Y4CuZn2Ga [R-3m], (11-20) face, 4.9 Å thin film | HSE03 (remark: doubtful: it includes the strain energy of another functional's geometry) | E_surf 1.13 J m-2
BaPd2Sn2 [P4/nmm], (100) face, 9.5 Å thin film | r2SCAN+D3(BJ)-ATM | E_surf 0.92 J m-2
Na5GaGe2 [P2_1/m], (001) face, 8.1 Å thin film | PET-OMat-S (machine-learned potential) | E_surf 0.24 J m-2
antifluorite Mg2Ge, (110) face, 13.5 Å thin film | DFT-PBEsol | E_surf 0.84 J m-2
LaSbO4 [C2/c], (001) surface, 10.2 Å film | optB88-vdW (remark: doubtful: it includes the strain energy of another functional's geometry) | E_surf 1.28 J m-2
Ti2Se3 [R-3c], (10-11) surface, 7.8 Å film | DFT (r2SCAN) | E_surf 0.93 J m-2
Ta2Nb [I4/mmm], (100) surface, 11.5 Å film | MACE-MPA-0 (machine-learned potential) | E_surf 2.42 J m-2
SrMgAuAg [R3m], (11-20) face, 11.7 Å thin film | DFT (r2SCAN) | E_surf 0.77 J m-2
Li3Ba2NbN4 [C2/c], (001) face, 19.1 Å thin film | DFT-PBEsol | E_surf 0.91 J m-2
famatinite-type In0.25Ga0.75N, (100) face, 6.9 Å thin film | HISS (remark: doubtful: it includes the strain energy of another functional's geometry) | E_surf 2.81 J m-2
HfZr2N [Immm], (100) surface, 9.9 Å film | hybrid DFT (HSE06) (remark: doubtful: it includes the strain energy of another functional's geometry) | E_surf 2.38 J m-2
Al2PAs [I-42d], (110) surface, 3.9 Å film | HISS (remark: doubtful: it includes the strain energy of another functional's geometry) | E_surf 0.77 J m-2
Sr2CuSi [R3m], (11-20) face, 10.4 Å thin film | MS-B86bl (remark: doubtful: it includes the strain energy of another functional's geometry) | E_surf 0.63 J m-2
PtNi2Si3 [R3m], (11-20) surface, 7.4 Å film | MS0 (remark: doubtful: it includes the strain energy of another functional's geometry) | E_surf 1.59 J m-2
CaAg2Se2 [P-3m1], (11-20) face, 8.6 Å thin film | hybrid DFT (HSE06) | E_surf 0.50 J m-2
Co4NiIn5 [P4/mmm], (110) face, 8.7 Å thin film | DFT (r2SCAN) (remark: doubtful) | E_surf 1.02 J m-2
AgSn [I4/m], (100) surface, 5.3 Å film | hybrid DFT (HSE06) (remark: doubtful: it includes the strain energy of another functional's geometry) | E_surf 0.51 J m-2
Ru4IrNiAl4 [P4mm], (110) face, 6.2 Å thin film | hybrid DFT (HSE06) (remark: doubtful: it includes the strain energy of another functional's geometry) | E_surf 2.44 J m-2
CaY2Te3 [Immm], (010) face, 12.2 Å thin film | DFT-PBEsol | E_surf 0.41 J m-2
Y3Rh2PdIn3 [P-62m], (10-10) face, 6.5 Å thin film | rev-vdW-DF2 (remark: doubtful: it includes the strain energy of another functional's geometry) | E_surf 1.44 J m-2
TiPtAu [P4/nmm], (101) surface, 9.3 Å film | TM (remark: doubtful: it includes the strain energy of another functional's geometry) | E_surf 2.60 J m-2
Ti6Al2O [P-3m1], (0001) face, 18.5 Å thin film | SevenNet-l3i5 (machine-learned potential) | E_surf 1.53 J m-2
TiV [P4/nmm], (001) face, 6.4 Å thin film | DFT (LDA) (remark: doubtful: it includes the strain energy of another functional's geometry) | E_surf 1.65 J m-2
TlTaSe3 [Pnma], (001) face, 7.4 Å thin film | AM05 (remark: doubtful: it includes the strain energy of another functional's geometry) | E_surf 0.08 J m-2